{"compound": "adsorbed Co cluster of size n = 6 on Mo(110)", "system": "most stable flat-lying geometry", "method": "r2SCAN+rVV10", "remark": "its magnetic state differs between methods", "minimum Co-Co interatomic distance in the cluster [Å]": 2.38, "minimum distance to surface Mo atoms [Å]": 2.42, "net Bader charge of the cluster [e]": -1.11, "cluster net spin magnetic moment from Hirshfeld analysis [μB]": 11.8, "adhesion energy of the cluster to the support, without cluster relaxation energy (positive = attractive) [eV]": 16.63}
{"compound": "1T-HfS2-monolayer-supported Co4 cluster", "system": "most stable flat-lying geometry", "method": "r2SCAN+rVV10", "remark": "the flat form isn't level", "minimum Co-Co interatomic distance in the cluster [Å]": 2.30, "minimum distance to surface S atoms [Å]": 2.14, "net Bader charge of the cluster [e]": 0.74, "cluster net spin magnetic moment from Hirshfeld analysis [μB]": 4.7, "adhesion energy of the cluster to the support, without cluster relaxation energy (positive = attractive) [eV]": 8.24}